Calculated properties

We ran DFT (PBEsol) on MgAg₂TeSe₄ (Imma) and found that its elastic Debye temperature is 231.9 K. When Ta₄Pd (Fmmm) is calculated with DFT (PBEsol), the elastic Debye temperature is 239.6 K. We ran DFT (PBEsol) on Al₄N₃P (P3m1) and found that its elastic Debye temperature is 701.5 K. When BaSr₂Ga₂Si₂ (Immm) is calculated with DFT (PBEsol), the elastic Debye temperature is 300.1 K. When V₂Ru₄GaSi (P4₂/mmc) is calculated with MACE-MPA-0 (machine-learned potential), the elastic Debye temperature is 492.4 K. When Li₄Tl₂ICl₅ (I4̄2m) is calculated with HSE06 hybrid DFT, the elastic Debye temperature is 151.2 K. We ran DFT (PBEsol) on Ta₁₁Ru (Immm) and found that its elastic Debye temperature is 268.4 K. When CuAuAl₂Se₄ (I4̄) is calculated with r2SCAN meta-GGA, the elastic Debye temperature is 205.6 K. When BaIrPtS₄O₂ (C2) is calculated with SevenNet-0 (machine-learned potential), the elastic Debye temperature is 126.6 K. We ran EAM (force field) on ZrFeNi₃Pd (R3m) and found that its elastic Debye temperature is 378.6 K. We ran DFT (PBEsol) on Sc₂HfNiCu₂Al₃ (Amm2) and found that its elastic Debye temperature is 404.8 K. When Mg₃SnSTe₃ (Cm) is calculated with PET-MAD-S 1.6 (machine-learned potential), the elastic Debye temperature is 246.0 K. We ran rigid-ion Morse (force field) on Ti₅SiO₁₂ (P1) and found that its elastic Debye temperature is 329.9 K. When LuBiO₄ (P2₁/c) is calculated with DFT (PBEsol), the elastic Debye temperature is 336.9 K. We ran MACE-MPA-0 (machine-learned potential) on NiRu₂Si₂ (Pmma) and found that its elastic Debye temperature is 407.3 K. When ZnIn₂SnN₄ (Pmm2) is calculated with DFT (PBEsol), the elastic Debye temperature is 393.0 K. We ran MACE-MPA-0 (machine-learned potential) on Ni₉Hf₄Ti₅ (P31m) and found that its elastic Debye temperature is 245.6 K. We ran DFT (PBEsol) on Sc₈Si₄Te₃Se (R3̄m) and found that its elastic Debye temperature is 360.8 K. We ran DFT (PBEsol) on W2MoCo3 (Pmm2) and found that its elastic Debye temperature is 369.3 K. We ran CHGNet 0.3.0 (machine-learned potential) on Mo2WAl3O12 (C2/m) and found that its elastic Debye temperature is 514.3 K. When Zr₂Rh₂SbAs (P4̄m2) is calculated with PET-MAD-S 1.6 (machine-learned potential), the elastic Debye temperature is 331.7 K. We ran DFT (PBEsol) on KIrS₂ (P3̄m1) and found that its elastic Debye temperature is 317.6 K. When VIr₂Se₆ (C2/m) is calculated with SevenNet-0 (machine-learned potential), the elastic Debye temperature is 229.8 K. When ZrNbBi (Fmmm) is calculated with DFT (PBEsol), the elastic Debye temperature is 192.4 K. When RuFeRhGa (F4̄3m) is calculated with DFT (PBEsol), the elastic Debye temperature is 448.8 K. When Zr₂AgIn (P4/mmm) is calculated with DFT (PBEsol), the elastic Debye temperature is 287.6 K. We ran r2SCAN meta-GGA on Cs₂TaBr₃ClI₂ (Fmm2) and found that its elastic Debye temperature is 110.5 K. When Sc₂SbTe (R3̄m) is calculated with DFT (PBEsol), the elastic Debye temperature is 295.6 K. When Hf2Ir (I4/mmm) is calculated with DFT (PBEsol), the elastic Debye temperature is 242.9 K. When CuAgGa₄As₂Te₄ (C222) is calculated with r2SCAN meta-GGA, the elastic Debye temperature is 242.3 K. When Ca₆SeTeS₄ (C2) is calculated with DFT (PBEsol), the elastic Debye temperature is 379.4 K. When La4RuZn2 (C2/m) is calculated with DFT (PBEsol), the elastic Debye temperature is 170.2 K.